Simulation summary

* self-supporting (100)-cut sheet of tetragonal anatase (I41/amd) TiO2 made up of 7 layers of cations, pristine surface: one-shot HSE06 on r2SCAN+rVV10 orbitals and geometries (remark: not checked against measurements) surface energy per unit area (mean of both faces) 0.73 J m-2
* F⁻ + TeF5 dissociation channel of isolated TeF6⁻: ωB97M-V//ωB97X-D3(BJ) (remark: not checked against measurements) dissociation energy at 0 K 4.03 eV